DFT results

formula	space group	system	measured	functional	remark	result
2H-MoS2	#194	neutral S vacancy defect, 24-atom simulation cell	-	TPSS	-	calculated widest gap in the density of states around EF 0.225 eV; calculated occupied-unoccupied gap 0.225 eV
Hf3ZrO8	Amm2	neutral O vacancy (site 4 of 6), 24-atom cell	-	PBE0@PBE	-	calculated widest gap in the density of states around EF 3.535 eV; calculated occupied-unoccupied gap 2.914 eV
cubic AlP	-	neutral Al interstitial, 32-atom simulation cell	undoped AlP (F-43m): band gap 2.52 eV (0 K, indirect)	HSE06	-	calculated widest gap in the density of states around EF 1.947 eV; calculated occupied-unoccupied gap 0.000 eV
B2Te5	#87	-	-	RPBE	-	calculated widest gap in the density of states around EF 0.687 eV; calculated occupied-unoccupied gap 0.687 eV
wurtzite InN	P63mc	neutral N vacancy, 36-atom cell	undoped InN (P63mc): band gap 0.7 eV (approximate)	LDA	-	calculated widest gap in the density of states around EF 0.810 eV; calculated occupied-unoccupied gap 0.000 eV
CsHSO4	P21/c	-	-	PBEsol	-	calculated widest gap in the density of states around EF 5.652 eV; calculated occupied-unoccupied gap 5.652 eV
zinc-blende GaP	-	neutral P interstitial, 32-atom simulation cell	undoped GaP (cubic, F-43m): band gap 2.26 eV (300 K)	PBEsol	-	calculated widest gap in the density of states around EF 0.811 eV; calculated occupied-unoccupied gap 0.000 eV
HgZnS2	P63mc	Au substituting for Hg, 1 in 8	-	r2SCANh	doubtful: differences from other cells or methods may come from unequal k-meshes, smearings or other settings	calculated widest gap in the density of states around EF 0.874 eV
Sn3GeSi2N8	#44	Bi incorporated on the Sn sublattice (6-fold site), 1-in-6 replacement	-	PBE	-	calculated widest gap in the density of states around EF 0.584 eV; calculated occupied-unoccupied gap 0.000 eV
SnSiC2	#156	neutral Sn on the Si site (site 1 of 2), 32-atom simulation cell	-	HSE06@PBE	-	calculated widest gap in the density of states around EF 2.043 eV; calculated occupied-unoccupied gap 2.043 eV
ScInGaN3	#156	O incorporated on the N sublattice (next to 3 Ga and 3 Sc), 8.33% O substitution	-	r2SCAN	-	calculated widest gap in the density of states around EF 1.944 eV; calculated occupied-unoccupied gap 0.000 eV
Zn2STe	#160	-	ZnS0.5Te0.5 (alloy): band gap 2.36 eV	PBE0@PBE	-	calculated widest gap in the density of states around EF 1.802 eV; calculated occupied-unoccupied gap 1.802 eV